Simulation summary

formula & system & functional & remark & result \\
\hline
reaction of H$_3$O⁺(aq) with the V$_2$O$_5$ model cluster VO(OH)$_2$-OVO(OH)$_2$ that hydrolyzes the V–O bond & 3 extra explicit H2O, [etchant] = 1 M, hydrolysis pathway & ωB97M-V/C-PCM//B3LYP-D4 & this method missed its lab check; includes the metal's uptake of water; the metal may hold too few waters; forms with a further bridge, which can be much lower, were left out & Gibbs energy change ΔG for forming the prereaction complex from the separated reactants at 25 °C 39.5 kJ mol⁻¹; Gibbs energy ΔG of the post-reactive complex relative to the reactants at infinite separation (25 °C) 60.2 kJ mol⁻¹ \\
aqueous cleavage of the Si-Sb bond of Si(OH)3-SbH2 (a cluster model of antimony-doped silicon) by HF & 1 M etchant, 3 more waters treated explicitly, associative channel & LC-ωPBE-D3(BJ)/SMD//B3LYP-D4 & this method missed its lab check & Gibbs energy change ΔG for forming the prereaction complex from the separated reactants at 25 °C 21.2 kJ mol⁻¹; free energy of activation from the separated reactants to the first transition state at 25 °C (Si–F bond formation with 2 hydrogen transfers) 52.5 kJ mol⁻¹; free energy of intermediate 1 (adduct) at 25 °C with respect to the separated reactants 41.2 kJ mol⁻¹; Gibbs free energy of TS2 (Si–Sb bond cleavage) relative to the separated reactants at 25 °C 59.0 kJ mol⁻¹; Gibbs energy of the 2nd intermediate with respect to the infinitely separated reactants at 25 °C (bond ruptured, new group attached to the centre) 24.6 kJ mol⁻¹; Gibbs free energy change at 25 °C from the isolated reactants to the third transition state (transfer of hydrogen) 29.0 kJ mol⁻¹ \\
HF attack on an AlCl₂(H₂O)-OAl(OH)₂(H₂O) cluster representing Al₂O₃ with Al–O bond rupture in aqueous medium & 3 added explicit waters, c(etchant) = 1 mol/L, via initial addition of the new group to the metal & LC-ωPBE-D3(BJ)/SMD//B3LYP-D4 & this method missed its lab check; includes the metal's uptake of water; the metal may hold too few waters; forms with a further bridge, which can be much lower, were left out & Gibbs energy change ΔG for forming the prereaction complex from the separated reactants at 25 °C -38.2 kJ mol⁻¹; ΔG of TS1 for Al-F bond formation at 25 °C with respect to the separate reactants 2.6 kJ mol⁻¹; free energy at 25 °C of the intermediate with the bond unbroken and a new non-aqua ligand on the metal centre, relative to the isolated reactants -48.2 kJ mol⁻¹; Gibbs free energy of TS2 (Al–O bond cleavage) relative to the separated reactants at 25 °C -12.2 kJ mol⁻¹; Gibbs energy ΔG of the post-reactive complex relative to the reactants at infinite separation (25 °C) -37.0 kJ mol⁻¹ \\
aqueous cleavage of the Si-O bond of Si(CF$_3$)(OH)$_2$-OSiH$_3$ (a cluster model of a low-k film or a silane's monolayer) by HF$_2$⁻ & 1 M etchant, 3 more waters treated explicitly, associative channel & LC-ωPBE-D3(BJ)/SMD//B3LYP-D4 & this method missed its lab check & Gibbs energy change ΔG for forming the prereaction complex from the separated reactants at 25 °C 8.4 kJ mol⁻¹; ΔG of TS1 for Si-F bond formation at 25 °C with respect to the separate reactants 24.8 kJ mol⁻¹; free energy of intermediate 1 (adduct) at 25 °C with respect to the separated reactants -7.9 kJ mol⁻¹; ΔG of the second intermediate vs. separated reactants (adduct, 25 °C) 20.8 kJ mol⁻¹; G(TS3, Si-O breaking) − ΣG(isolated reactants) at 25 °C 25.6 kJ mol⁻¹; Gibbs energy ΔG of the post-reactive complex relative to the reactants at infinite separation (25 °C) -13.8 kJ mol⁻¹ \\
the aqueous cleavage of the In-O bond of In(OH)2(H2O)-OIn(OH)2(H2O) (a cluster model of In2O3) by HF & 3 further explicit waters, etchant at 1 mol/L, a path on which the metal first binds the new group & ωB97M-V/SMD//B3LYP-D4 & this method missed its lab check; includes the metal's uptake of water; the metal may hold too few waters; forms with a further bridge, which can be much lower, were left out & Gibbs energy change ΔG for forming the prereaction complex from the separated reactants at 25 °C -75.3 kJ mol⁻¹; ΔG of TS1 for In-F bond formation at 25 °C with respect to the separate reactants -44.8 kJ mol⁻¹; Gibbs free energy of TS2 (In–O bond cleavage) relative to the separated reactants at 25 °C -48.5 kJ mol⁻¹; Gibbs energy ΔG of the post-reactive complex relative to the reactants at infinite separation (25 °C) -57.6 kJ mol⁻¹ \\
the aqueous cleavage of the Si-O bond of Si(OH)F2-OSiH3 (a cluster model of SiO2) by water & no further explicit waters, etchant at 1 mol/L, associative path & LC-ωPBE-D3(BJ)/SMD//B3LYP-D4 & this method missed its lab check & Gibbs energy change ΔG for forming the prereaction complex from the separated reactants at 25 °C 3.1 kJ mol⁻¹; ΔG of TS1 for Si-O bond formation at 25 °C with respect to the separate reactants 35.3 kJ mol⁻¹; Gibbs free energy of the intermediate (adduct) relative to the separated reactants at 25 °C 32.1 kJ mol⁻¹; Gibbs free energy of TS2 (Si–O bond cleavage with H transfer) relative to the separated reactants at 25 °C 118.7 kJ mol⁻¹; Gibbs energy ΔG of the post-reactive complex relative to the reactants at infinite separation (25 °C) 22.9 kJ mol⁻¹ \\
wet-etch step in which HF in water breaks the Si-O bond of the SiO$_2$ cluster model SiF$_3$-OSi(OH)$_3$ & 1 M etchant, 2 more waters treated explicitly, associative channel & ωB97M-V/SMD//B3LYP-D4 & this method missed its lab check & Gibbs energy change ΔG for forming the prereaction complex from the separated reactants at 25 °C 18.6 kJ mol⁻¹; ΔG$_{TS1}$ referenced to the separate reactants (Si–F bond making and H transfer, T = 25 °C) 31.4 kJ mol⁻¹; free energy of intermediate 1 (adduct) at 25 °C with respect to the separated reactants 2.5 kJ mol⁻¹; relative Gibbs energy of TS2 (Si-O formation and H transfer, 25 °C, separated reactants = 0) 38.4 kJ mol⁻¹; ΔG of the second intermediate vs. separated reactants (adduct, 25 °C) 6.9 kJ mol⁻¹; Gibbs free energy of TS3 (Si-O bond cleavage and H transfer) relative to the separated reactants at 25 °C 23.7 kJ mol⁻¹ \\
aqueous-phase oxidation of Si(OH)$_3$-H at the Si-H bond by the ClO⁻ anion & microsolvated by 3 additional H2O, c(etchant) = 1 mol/L, oxidation in multiple steps & PBE0-D3(BJ)/SMD//B3LYP-D4 & this method missed its lab check & Gibbs energy change ΔG for forming the prereaction complex from the separated reactants at 25 °C 1.2 kJ mol⁻¹; ΔG of TS1 for Si-O bond formation at 25 °C with respect to the separate reactants 37.9 kJ mol⁻¹; Gibbs free energy of the intermediate (adduct) relative to the separated reactants at 25 °C 33.2 kJ mol⁻¹; relative Gibbs free energy of transition state 2 vs. separated reactants, H–O bond forming, Si–H and O–Cl bonds breaking, at 25 °C 57.2 kJ mol⁻¹; Gibbs energy ΔG of the post-reactive complex relative to the reactants at infinite separation (25 °C) -421.9 kJ mol⁻¹ \\